Computed values

cubic BAs (F-43m), Ni_B, -1 charge state with 2 unpaired e⁻ / GGA-PBEsol (remark: from a small supercell, whose images affect the defect strongly) / interatomic separation r(Ni-As) for the 4 As atoms closest to Ni: 2.19 angstrom